First-principles data

Task: estimate the DFT-HSE06 result for Sb substituting for Si at the Si(110)/SiO2 interface (abrupt model) (1.59 x 10^14 cm^-2) (remark: a nearly equal site gives another shift; energies inside the oxide are probably several eV too high; an idealized interface; this method failed its lab check).
Answer: energy with respect to the main interfacial site when replacing Si in the silicon interior -0.01 eV, energy at the substitutional site in the third Si atomic layer relative to the main interface site 0.04 eV, ΔE (substituting for Si in Si atomic layer 2, relative to the main interface site) 0.00 eV and E(Si site, bulk SiO2) − E(main interface site) 5.34 eV

Task: estimate the DFT-HSE06 result for Sc impurity at the Ni site of the NiGe(101)/Ge(111) heterointerface (1.79 x 10^14 cm^-2) (remark: another sort of site lies lower; a nearly equal site gives another shift; a lone dopant may differ; an idealized interface; the same calculation in r2SCAN failed its lab check).
Answer: energy at the Ni site in the second atomic layer of NiGe relative to the main interface site 0.00 eV, energy to move the dopant from the main interface site to the Ge site in the third atomic layer of NiGe -0.25 eV and E(Ni site, bulk NiGe) − E(main interface site) 1.45 eV

Q: What does DFT-r2SCAN give for (0001)-oriented Y3Si5 contact on (111)-oriented silicon, with bismuth substituted for silicon at the interface (1.3 x 10^14 cm^-2) (remark: a lone dopant may differ; an idealized interface; this method failed its lab check)?
A: The energy at the Si site in the second atomic layer of Y3Si5 relative to the main interface site is 0.09 eV and the E(Si site, bulk Y3Si5) − E(main interface site) is -0.54 eV.

Task: estimate the DFT-r2SCAN result for C in place of Si at the interface of SiO2 on Si(111), graded model (1.95×10¹⁴ per cm²) (remark: energies inside the oxide are probably several eV too high; an idealized interface; this method failed its lab check).
Answer: E(O site, bulk SiO2) − E(main interface site) 3.04 eV

Q: What does DFT-HSE06 give for substitutional Sn on the Ge site at the GaAs/Ge(001) interface (1.55 x 10^14 cm^-2)?
A: The energy with respect to the main interfacial site when replacing Ge in the germanium interior is 0.19 eV and the relative energy E_rel on a lattice site in the 1st atomic plane of Ge (main interface site taken as zero) is 0.00 eV.

Q: What does DFT-HSE06 give for Sn substituting for Ga at the Pt(001)/GaAs(001) interface (1.56 x 10^14 cm^-2) (remark: a lone dopant may differ; an idealized interface; the same calculation in r2SCAN failed its lab check on Si and Ge)?
A: The E(Ga site, bulk GaAs) − E(main interface site) is 1.50 eV, the energy to move the dopant from the main interface site to the Ga site in the third atomic layer of GaAs is 0.43 eV and the relative energy when substituting for Ga in the first GaAs atomic layer (main interface site = 0) is 0.00 eV.

Q: What does DFT-r2SCAN give for Mg_Ga or Mg_In substitutional defect at the TiN(001)/In0.5Ga0.5As(001) interface (1.44 x 10^14 cm^-2) (remark: an idealized interface; this method failed its lab check on Si and Ge)?
A: The energy at the In site in the second atomic layer of In0.5Ga0.5As relative to the main interface site is 0.22 eV.

Task: estimate the DFT-HSE06 result for O in place of As at the interface of Al(001) on GaAs(001), ending in As (1.56×10¹⁴ per cm²) (remark: a nearly equal site gives another shift; an idealized interface; the same calculation in r2SCAN failed its lab check on Si and Ge).
Answer: E(As site, bulk GaAs) − E(main interface site) 1.34 eV, energy to move the dopant from the main interface site to the As site in the third atomic layer of GaAs 0.93 eV and relative energy when substituting for As in the first GaAs atomic layer (main interface site = 0) 0.00 eV

Q: What does DFT-r2SCAN give for Al substituting for Si at the Si(111)/SiO2 interface (abrupt model) (1.95 x 10^14 cm^-2) (remark: a nearly equal site gives another shift; energies inside the insulator are largely the cost of charging the slab; a lone dopant may differ; an idealized interface; this method failed its lab check)?
A: The energy with respect to the main interfacial site when replacing Si in the silicon interior is 0.81 eV, the energy at the substitutional site in the sixth Si atomic layer relative to the main interface site is 0.75 eV, the energy at the substitutional site in the third Si atomic layer relative to the main interface site is 0.53 eV, the relative energy E_rel on a lattice site in the 1st atomic plane of Si (main interface site taken as zero) is 0.06 eV, the substitutional site energy on the Si site at the interface, relative to the main interface site is 0.00 eV and the E(Si site, bulk SiO2) − E(main interface site) is 1.97 eV.

Task: estimate the DFT-HSE06 result for Bi in place of Si at the interface of C54-TiSi2(010) on Si(001) (1.35×10¹⁴ per cm²) (remark: the contact is strongly strained; an idealized interface; the same calculation in r2SCAN failed its lab check).
Answer: energy with respect to the main interfacial site when replacing Si in the silicon interior 1.29 eV, energy at the substitutional site in the third Si atomic layer relative to the main interface site 0.21 eV, ΔE (substituting for Si in Si atomic layer 2, relative to the main interface site) 0.00 eV and energy required to move the impurity from the main interface site to a substitutional Si site in bulk C54-TiSi2 1.22 eV

Task: estimate the DFT-r2SCAN result for Sb in place of Ge or Si at the interface of Si0.75Ge0.25 on Si(001) (1.69×10¹⁴ per cm²) (remark: the alloy is an ordered stand-in).
Answer: energy with respect to the main interfacial site when replacing Si in the silicon interior 0.02 eV, energy at the substitutional site in the sixth Si atomic layer relative to the main interface site 0.02 eV, energy at the substitutional site in the third Si atomic layer relative to the main interface site 0.01 eV, ΔE (substituting for Si in Si atomic layer 2, relative to the main interface site) 0.01 eV, relative energy E_rel on a lattice site in the 1st atomic plane of Si (main interface site taken as zero) 0.04 eV and energy at the Si site in the second atomic layer of Si0.75Ge0.25 relative to the main interface site 0.04 eV

Q: What does DFT-HSE06 give for oxygen in an interstitial site at the interface of a CoSi2(001) film on Si(001), the interface having half a plane of Co atoms (1.69 x 10^14 cm^-2) (remark: the contact is strongly strained; an idealized interface; the same calculation in r2SCAN failed its lab check)?
A: The interstitial site energy in the bulk-like region of Si, referenced to the main interfacial site is 0.48 eV, the energy of the interstitial configuration at the interface, measured from the primary interface site is 0.00 eV and the interstitial energy in the CoSi2 interior with respect to the main interface site is 1.60 eV.

Q: What does DFT-HSE06 give for (001)-oriented PdGe contact on (111)-oriented germanium, with gallium substituted for germanium at the interface (1.2 x 10^14 cm^-2) (remark: an idealized interface; the same calculation in r2SCAN failed its lab check)?
A: The energy with respect to the main interfacial site when replacing Ge in the germanium interior is 0.98 eV, the energy at the substitutional site in the third Ge atomic layer relative to the main interface site is 0.70 eV, the relative energy when substituting for Ge in the first PdGe atomic layer (main interface site = 0) is 0.06 eV, the ΔE vs. main interface site (Ge site, PdGe atomic layer 4) is 0.00 eV and the E(Ge site, bulk PdGe) − E(main interface site) is 0.15 eV.

Task: estimate the DFT-r2SCAN result for Cl as an interstitial at the interface of In0.5Ga0.5As on InP(001) (1.43×10¹⁴ per cm²) (remark: a nearly equal site gives another shift).
Answer: interstitial energy in the InP interior with respect to the main interface site 0.54 eV, energy of the interstitial configuration at the interface, measured from the primary interface site 0.00 eV and interstitial energy in the In0.5Ga0.5As interior with respect to the main interface site -0.16 eV

Q: What does DFT-r2SCAN give for C in place of Ge or Si at the interface of C49-TiSi2(010) on Si0.5Ge0.5(001) (1.62×10¹⁴ per cm²) (remark: another sort of site lies lower; a lone dopant may differ; an idealized interface; this method failed its lab check)?
A: The E(Ge site, bulk Si0.5Ge0.5) − E(main interface site) is 0.93 eV, the E(Si site, bulk Si0.5Ge0.5) − E(main interface site) is 0.93 eV, the energy at the Ge site in the sixth atomic layer of Si0.5Ge0.5 relative to the main interface site is 0.95 eV, the energy to move the dopant from the main interface site to the Si site in the third atomic layer of Si0.5Ge0.5 is 0.57 eV, the relative energy when substituting for Ge in the first Si0.5Ge0.5 atomic layer (main interface site = 0) is 0.52 eV and the substitutional site energy on the Ge site at the interface, relative to the main interface site is 0.19 eV.

Q: What does DFT-HSE06 give for Ga in place of Si at the interface of Ag(111) on Si(111) (1.95×10¹⁴ per cm²) (remark: another sort of site lies lower; an idealized interface; the same calculation in r2SCAN failed its lab check)?
A: The energy with respect to the main interfacial site when replacing Si in the silicon interior is 0.67 eV, the energy at the substitutional site in the third Si atomic layer relative to the main interface site is 0.42 eV, the relative energy E_rel on a lattice site in the 1st atomic plane of Si (main interface site taken as zero) is 0.00 eV and the relative energy E_rel on a lattice site in the 1st atomic plane of Ag (main interface site taken as zero) is -0.71 eV.